Within r2SCAN, a neutral In-site vacancy in L21 InAu2Er (32-atom host supercell) is found to have a density of states within about 0.4 eV of the Fermi energy of 1.156 states/eV per atom, a spin polarization near the Fermi level of -65.68 %, a net magnetic moment of the simulation cell (spin only) of 22.85 Bohr magnetons and a maximum site-projected spin moment of 2.773 Bohr magnetons.
Within HSE06, the Al3Au2NiZrSc2(010) surface in Amm2 (6.2 Å thick layer) (remark: doubtful: it includes the strain energy of another functional's geometry) is found to have a surface energy of 1.75 J/m2.
A neutral Pd-on-Hf antisite in AlNiPdHf in P-3m1 (32-atom simulation cell, with respect to the elemental phases) was studied in MACE-MPA-0 (machine-learned potential), where its defect formation energy equals 1.53 eV.
Within r2SCAN, the Pd3CoFe2(110) surface in P4/mmm (5.6 Å thick layer) (remark: doubtful) is found to have a spin polarization near the Fermi level of -72.61 %.
ordered Mg0.5Cd0.25Hg0.25Te in P3m1 was studied in r2SCAN, where its atomic volume equals 34.6 Å^3/atom.
the RuTi4(11-20) surface in R-3m (8.8 Å thick layer) was studied in vdW-DF-cx, where its workfunction equals 4.37 eV.
Within r2SCAN, Mg2Cu3Zn in P63/mmc is found to have a unit-cell edge length a of 5.025 Å and a lattice constant c of 7.901 Å.
A Cd atom occupying a Zn lattice site in wurtzite-stannite copper zinc tin sulphide (on 1 of 4 sublattice sites) was studied in MACE-MPA-0 (machine-learned potential), where its substitution energy E_sub equals 0.41 eV.
Within r²SCAN+D4, In3Se4 in R-3m is found to have a density of states within about 0.4 eV of the Fermi energy of 0.194 states/eV per atom.
Within PET-OMat-S (machine-learned potential), Co5Ru2 in R-3m is found to have a lowest optical phonon frequency at Γ (imaginary shown as negative) of 64.01 cm-1.
Within HSE06, the VTi2WC4(11-20) surface in R3m (6.0 Å thick layer) (remark: doubtful: it includes the strain energy of another functional's geometry) is found to have a surface energy of 3.30 J/m2.
Within PBEsol+DMFT, a Rb atom occupying a Cs lattice site in NiKCs2F6 in Fm-3m (on 1 of 8 sublattice sites) is found to have a largest screened d-shell local moment in the paramagnetic phase of 2.817 Bohr magnetons and a max. d-shell μ_inst of 2.845 Bohr magnetons.
The (100) surface of MoRh4Pt4 in I4/mmm (8.2 Å film) was studied in SOGGA, where its calculated bandgap equals 0.00 eV.
Within r2SCAN, O substituting for N in Sr3NBi in P63/mmc (1 in 6) is found to have a unit-cell edge length a of 7.335 Å, a lattice constant c of 6.377 Å, an average distance from the dopant site to its 6 nearest neighbors of 2.559 Å and a volume change per atom of 0.173 %.
A Br atom occupying an I lattice site in a sheet of thorium nitride iodide (25% Br substitution) was studied in HSE06, where its separation of the outermost nuclei along the surface normal equals 6.325 Å, its average distance from the dopant site to its 13 nearest neighbors equals 3.684 Å and its areal strain based on area per atom equals -0.929 %.
A Pd atom occupying a Pt lattice site in C15 Laves phase Pt2Ba (on 1 of 16 sublattice sites) was studied in HSE06, where its density of states within about 0.4 eV of the Fermi energy equals 0.313 states/eV per atom.
Within PBEsol, AgSi2As3 in Cc is found to have a polycrystalline shear modulus in the Voigt-Reuss-Hill approximation of 31.55 GPa, a Hill-averaged Young's modulus of 82.56 GPa, a highest Gamma-point phonon wavenumber of the calculated cell of 404.0 cm-1, a ν_VRH of 0.308, a speed of sound (longitudinal, polycrystalline) of 4.825 km s⁻¹ and an aggregate shear-wave velocity V_S of 2.540 km s⁻¹.
Within HSE06, a neutral Zr-site vacancy (3-fold site) in CuZr4C2N in R-3m (32-atom simulation cell, with respect to the elemental phases) (remark: doubtful: it includes the strain energy of another functional's geometry) is found to have a defect formation energy of 4.48 eV.
A neutral O-site vacancy (site 4 of 4) in Ti3SrBa2O9 in Cmm2 (30-atom host supercell) was studied in PBEsol (remark: doubtful: the moment doesn't fit the electron count, so bands are partly filled on this k-mesh), where its net magnetic moment of the simulation cell (spin only) equals 1.247 Bohr magnetons and its maximum site-projected spin moment equals 0.110 Bohr magnetons.
Within rMS-RPBEl, a Ta atom occupying a W lattice site (site 1 of 3) in W3NbSe6Te2 in Pm (on 1 of 6 sublattice sites) is found to have a density of states within about 0.4 eV of the Fermi energy of 0.446 states/eV per atom.
Within r²SCAN+rVV10, the plumbic oxide(110) surface in C2/m (8.8 Å thick layer) is found to have a CBM depth below vacuum of 6.44 eV.
Ga7N2P4As in Cm was studied in r2SCAN, where its unit-cell edge length a equals 6.412 Å, its unit-cell parameter b equals 3.703 Å and its lattice constant c equals 21.30 Å.
Mg substituting for Tl in Tl2Hg3Se4 in C2/c (1 in 8) was studied in PBEsol, where its substitution energy E_sub equals -0.40 eV.
Within MACE-MPA-0 (machine-learned potential), a Pd atom occupying a Pt lattice site in SnPt3Ca2 in R-3m (on 1 of 12 sublattice sites) is found to have a substitution energy E_sub of 0.19 eV.
A La atom occupying a Ba lattice site in Ba3Ga3Si2NbO14 in P321 (on 1 of 6 sublattice sites) was studied in r2SCAN, where its unit-cell edge length a equals 8.462 Å, its lattice constant c equals 5.232 Å, its average distance from the dopant site to its 8 nearest neighbors equals 2.600 Å and its volume change per atom equals -1.490 %.
Mo2VTiN4 in P-6m2 was studied in PET-OMat-S (machine-learned potential), where its bulk modulus equals 328 GPa.
A neutral Se-site vacancy (site 2 of 2) in SnPbSSe in Cm (36-atom simulation cell, with respect to the elemental phases) was studied in PBEsol (remark: doubtful), where its defect formation energy equals 2.13 eV.
Within HSE06, the (100) surface of In3Ga2P5 in I-4m2 (4.0 Å film) is found to have an E_vac − E_VBM of 5.76 eV.
Within HSE06, the NiIr4Y5(110) surface in P4/mmm (7.1 Å thick layer) (remark: doubtful: it includes the strain energy of another functional's geometry) is found to have a surface energy of 1.46 J/m2.
Within PBEsol+SOC, the Ni2W(10-10) surface in P6/mmm (3.5 Å thick layer) is found to have a workfunction of 4.98 eV.
the Nb2Cu3O8(010) surface in P-1 (9.6 Å thick layer) was studied in PBEsol (remark: not the ground state), where its maximum site-projected spin moment equals 0.559 Bohr magnetons.
The (101) surface of Zr5RuFe4 in P4/mmm (6.2 Å film) was studied in HSE06 (remark: doubtful: it includes the strain energy of another functional's geometry), where its surface energy equals 1.91 J/m2.